compound & space group & system & theory & remark & substitution energy E_sub [eV] \\
\hline
LiO2Cl & - & Cl-site Br in a sheet, substitution level 1/8 & DFT (r2SCAN) & - & 0.15 \\
monoclinic ZrO2 & P21/c, No. 14 & Zr-site Ni, substitution level 1/8 & DFT-PBEsol & - & 10.18 \\
ordered W0.8Mo0.2C & P-6m2, No. 187 & W-site Nb (site 1 of 2), substitution level 1/16 & hybrid DFT (HSE06) & - & 0.03 \\
MgCd5S2Te4 & P3m1, No. 156 & Te-site P (site 3 of 4), substitution level 1/12 & PET-OMat-S+D3(BJ) (machine-learned potential) & - & 1.09 \\
YP5 & P21/m, No. 11 & Y-site Ca, substitution level 1/6 & DFT (r2SCAN) & - & 1.44 \\
As2Se3 & - & Se-site S (3-fold site) in a sheet, substitution level 1/27 & hybrid DFT (HSE06) & doubtful: it includes the strain energy of another functional's geometry & 0.18 \\
rutile VO2 & P42/mnm, No. 136 & O-site P, substitution level 1/16 & r2SCAN+D3(BJ) & - & 5.80 \\
Ga7P2As3Sb2 & P1, No. 1 & Ga-site Cd (site 7 of 7), substitution level 1/14 & PBEsol+D3(BJ) & doubtful: it includes the strain energy of another functional's geometry & 0.87 \\
MgAg2GeS4 & I-4, No. 82 & S-site Se, substitution level 1/16 & SevenNet-l3i5 (machine-learned potential) & - & 0.22 \\
Nb3WSi2C6 & P3m1, No. 156 & Si-site Sn (site 1 of 2), substitution level 1/6 & DFT (r2SCAN) & - & 1.23 \\
SrPtZn & P-6m2, No. 187 & Zn-site In, substitution level 1/8 & PET-OMat-S (machine-learned potential) & - & 0.25 \\
pyrite-type PdSe2 & - & Pd-site Ca, substitution level 1/8 & vdW-DF3-opt1 & doubtful & -2.24 \\